DFT results

At the PBE0 level, TiHf<sub>2</sub>S<sub>4</sub>Se<sub>2</sub> (P-3m1) shows a computed widest gap near the Fermi level of 1.468 eV and a computed gap between filled and empty levels of 1.468 eV.
According to WC, tetragonal BaCuCrAs₂(1 0 0) (I-4m2) (film 6.1 angstroms in thickness) (remark: doubtful: the cells may differ in a second way, such as a distortion that only some of them made, so their differences needn't come from the stated change) has a net moment of 0.6 μB per atom.
According to MACE-MPA-0 (machine-learned potential), RuLiO<sub>3</sub> (001) (Pnma) (d<sub>slab</sub> = 7.5 Å) has a surface energy of 0.9 J/m².
At the rSCAN level, SnFe<sub>2</sub>Sr<sub>2</sub>BaO<sub>9</sub> (P-3m1) (remark: doubtful: it includes the strain energy of another functional's geometry) shows an energy of mixing from Sr3Fe2SnO9 and Ba3Fe2SnO9 in the P-3m1 structure of 6.324 meV/atom.
According to SG4, Hg<sub>3</sub>ZnSr<sub>4</sub>O<sub>8</sub> (R-3m) has an energy of mixing from SrZnO2 and SrHgO2 in the R-3m structure of 6.015 meV/atom.
At the r²SCANh level, PdGeSe<sub>3</sub> (C2/m) shows an onset of strong absorption (10 per μm) of 2.308 eV, a reflectance at 589 nm of 33.90 %, a refractive index at 589 nm of 3.779, an extinction coefficient at 589 nm of 0.172, a refractive index at 193 nm of 2.180 and an extinction coefficient at 193 nm of 1.725.
At the r²SCAN+D3(BJ)-ATM level, InZr<sub>3</sub> (I4/mmm) shows a density of states within about 0.4 eV of the Fermi level of 0.881 states/eV per atom.
According to HSE06, Ni<sub>2</sub>CoTi<sub>2</sub>Si<sub>4</sub> (11-20) (P3m1) (d<sub>slab</sub> = 3.8 Å) (remark: doubtful: it includes the strain energy of another functional's geometry) has a surface energy of 2.1 J/m².
According to PBEsol, RuNbGe (P-6m2) has a volume of 15 Å³ per atom.
According to PBEsol, PbCa<sub>4</sub>Te<sub>5</sub> (100) (I4/mmm) (d<sub>slab</sub> = 4.5 Å) has a surface energy of 0.5 J/m².
At the PBEsol level, the (100) surface of SrCo2Ga2 (I4/mmm) (6.2 Å film) shows a surface energy of 1.5 J/m².
According to PBEsol, Ag<sub>3</sub>CuLaSi<sub>2</sub> (Pm) has a density of states within about 0.4 eV of the Fermi level of 0.335 states/eV per atom and an energy of mixing from LaAg4Si2 and LaCu4Si2 in the Cmmm structure of 28.66 meV/atom.